| Formula | Symmetry | System | Functional | Result |
|---|---|---|---|---|
| Ti3MoGe4Sb4 | C2/m, No. 12 | - | r²SCAN | calculated energy gap 0.00 eV |
| Ba24Sb7(BO3)8Cl | Cm, No. 8 | - | HSEsol | calculated Eg (with SOC) 0.64 eV; volumetric mass density 5.00 g/cm³; ΔE vs. competing phases 27 meV/atom |
| Cs3V13O28F12 | I-43m, No. 217 | face: (1 1 0) | r²SCAN | Wulff area fraction of the main facet family 89 %; degree of flatness of the equilibrium particle shape 1; crystal elongation from the Wulff construction 1; E_form (5 nm NP) -2.650 eV/atom; area fraction of {110} facets in the Wulff shape 0.0 % |
| Cu2Th3S7 | P63, No. 173 | - | r²SCAN | modulus of rigidity 45 GPa; Young's modulus (Y) 115 GPa |
| TlTiTe2 | P-3m1, No. 164 | (0001)-oriented surface | r²SCAN | surface energy 0.19 J m-2 |
| Bi4GeTe4 | P-3m1, No. 164 | (10-13)-oriented surface | r2SCAN+D4 | work function Φ 4.19 eV |
| Al3(CN2)3N | R3, No. 146 | - | r²SCAN | formation enthalpy -0.61 eV/atom |
| Cu2SiS3 | Cmc21, No. 36 | - | r2SCAN+rVV10 | total magnetic moment per atom 0.00 μ_B/atom |
| Pa3Si | Pm-3m, No. 221 | - | PBEsol | bulk modulus B 123 GPa |
| Li2AuGeTe4 | I-42m, No. 121 | - | r2SCAN+rVV10 | modulus of rigidity 2 GPa; Young's modulus (Y) 7 GPa |
| Cu2CdSnSe2S2 | C2, No. 5 | (100)-oriented surface | the study of adsorption in HSE06+D4 (starting from r2SCAN's structures) | E_ads of CO (HSE06+D4) -0.48 eV |
| Os2Be2SiPH | P1 | - | r²SCAN | volume 10.2 Å³ per atom |